{"formula": "hydroxylated α-cristobalite SiO2(101) (single silanols, 4.9 OH/nm²)", "case": "band of the antisymmetric C-H stretch of CH3 bonded to Si (6 modes per cell) at the reacting site before the step O-SiMe3* + AlMe2(OiPr) → O-AlMe(OiPr)* + SiMe4 (earlier: SiMe3(NMe2) binds at O-H and loses NMe2 as HNMe2), cell area 1.6 nm²", "xc": "DFT-PBEsol", "remark": "such values missed their lab check in r2SCAN+rVV10", "intensity-weighted band center in the harmonic approximation [cm^-1]": 3036}